orthorhombic EuYNi2Ge4 (Amm2, #38) by r2SCAN => EFG Vzz (Eu) 5.91 ×10²¹ V/m², asymmetry parameter of the electric field gradient at Eu 0.32, absolute value of eQV_zz/h at the europium nucleus 129 MHz, Eu NQR frequency ν_NQR (highest line) 38.0 MHz, EFG Vzz (Y) 2.28 ×10²¹ V/m², asymmetry parameter of the electric field gradient at Y 0.72
orthorhombic NbNi4In (Cmcm, #63) by r2SCAN => EFG Vzz (Nb) -5.89 ×10²¹ V/m², asymmetry parameter of the electric field gradient at Nb 0.86, absolute value of eQV_zz/h at the niobium nucleus 45.5 MHz, Nb NQR frequency ν_NQR (highest line) 7.11 MHz, EFG Vzz (In) -15.5 ×10²¹ V/m², asymmetry parameter of the electric field gradient at In 0.14